Calculated properties

When the band of the bend of CH bonded to two C and Pt (mixed with the bend of CH bonded to two C, Ir and Pt; the 2nd highest in wavenumber of 6 such; one mode per cell) at the reacting site after the step Pt(MeCp)Me3 → C9H15Pt* + H* (Pt(MeCp)Me3 dissociates at a C-H bond of the ring's methyl) on Ir(111) with 0.25 ML of O in fcc hollows, (2×2) (1.0 nm² per periodic cell) is calculated with r2SCAN+rVV10 (remark: the product may have lower forms), the contribution of the assigned motion to the band is 62 %.
When the band of the wag of SiH2 bonded to Cl and O (one mode per cell) at the reacting site after the step O-SiMe3* + SiH2Cl2 → O-SiH2Cl* + SiMe3Cl (earlier: SiMe3(NMe2) binds at O-H and loses NMe2 as HNMe2) on α-cristobalite SiO2(101) with 4.9 single silanols per nm² (1.6 nm² cell) is calculated with r2SCAN+rVV10 (remark: the product may have lower forms), the contribution of the assigned motion to the band is 76 %.
We ran r2SCAN+rVV10 on the band of the Hf-O stretch of O bonded to Hf and Mo (mixed with the antisymmetric Hf-N stretch of NH bonded to two Hf and Mo; the higher in wavenumber of 2 such; one mode per cell) at the reacting site after the step N-H* + MoO2Cl2 → N-MoO2Cl* + HCl on aminated m-HfO2(001) carrying 3.8 μ2-NH2 and 3.8 μ2-OH per nm² (1.1 nm² per periodic cell) (remark: the product may have lower forms; less sure, as it couples to atoms that were held) and found that its contribution of the assigned motion to the band is 32 %.
When the band of the rock of CH3 bonded to C (mixed with the bend of CH bonded to two C and Hf; the higher in wavenumber of 2 such; 2 modes per cell) at the reacting site after the step Si-H* + Hf(MeCp)2Me(OMe) → Si-Hf(MeCp)2(OMe)* + CH4 on H/Si(100)-(2×1) at 1 ML coverage (one H on each dimerized Si) (1.2 nm² per periodic cell) is calculated with r2SCAN+rVV10 (remark: the product may have lower forms), the contribution of the assigned motion to the band is 64 %.
When the band of the C-C stretch of CH bonded to two C and Hf (mixed with the C-C stretch of CH bonded to two C; bend of CH bonded to two C and Hf; the 3rd highest in wavenumber of 4 such; one mode per cell) at the reacting site after the step O-H* + Hf(MeCp)2Me(OMe) → O-Hf(MeCp)2(OMe)* + CH4 on hydroxylated α-Al2O3(0001), with 15.3 bridging OH per nm² (1.4 nm² cell) is calculated with r2SCAN+rVV10 (remark: the product may have lower forms), the contribution of the assigned motion to the band is 33 %.